First-principles data

Compound & System & Functional & Remark & EB(Ga 2p) − ⟨EB(Ga 2p, defect-free film)⟩ [eV] \\
\hline
a-InGaZnO4 at a low density of 5.53 g/cm³ & Ga atom (neighbours O at 1.83, 1.83 and 1.86 Å; H at 1.67 Å; nearest metal In at 3.03 Å; 1.67 Å from the defect) at an O vacancy holding two H (charge +2; as one H on metal and a hydroxyl; the missing O was bonded to 2 In, 1 Ga and 1 Zn; nearest metals Ga at 1.7 Å, Zn at 2.0 Å, In at 2.6 Å, In at 2.9 Å and Ga at 3.1 Å) & r2SCAN ΔSCF & not checked against measurements; a learned potential made the glass; without the cell's charged background, about 0.2 eV higher per unit of positive charge & 0.57 \\